formula & space group & case & method & remark & E_surf [J m⁻²] \\
\hline
NaSbTe2(10-11) & R-3m, #166 & - & r2SCAN+rVV10 & - & 0.37 \\
tolovkite (IrSSb) & - & (2 0 1) face & r2SCAN+rVV10 & - & 1.79 \\
Cu2Te3 & C2/m & (113) surface & r2SCAN & perhaps lowered by a distortion & 0.17 \\
CuInS4Sn thiospinel(0 1 1) & Imma, #74 & - & r2SCAN+rVV10 & may be polar & 0.72 \\
IPZn2(1 0 2) & I-42d, #122 & - & r2SCAN & - & 0.48 \\
GaGe3Ni4(0 1 0) & Pmc21, #26 & ISPIN = 1 & r2SCAN & - & 1.31 \\
N4ScZr5(4 0 1) & C2/m, #12 & - & r2SCAN & - & 1.99 \\
chalcopyrite AgInTe2(1 0 2) & - & - & r2SCAN+rVV10 & - & 0.42 \\
CsTe4Y(1 1 1) & P4/nbm, #125 & - & r2SCAN+rVV10 & - & 0.44 \\
CuMnCl3 & R-3 & (0001) surface & r2SCAN+U+rVV10 & - & 0.14 \\
Sm2RhCu & P21/m & (10-1) surface & r2SCAN & - & 1.06 \\
As2Pd2Sr(1 0 5) & I4/mmm, #139 & - & r2SCAN & - & 0.72 \\
K2MnCr2Se6 & C2/m & (130) surface & r2SCAN & - & 0.45 \\
GaO6Tb3(2 2 1) & Cmc21, #36 & - & r2SCAN & may be polar & 1.28 \\
CoNb4Si(1 1 0) & P4/mcc, #124 & ISPIN = 1 & r2SCAN & - & 2.74 \\
In6LiZr(1 1 0) & P4/mmm, #123 & - & r2SCAN & - & 0.73 \\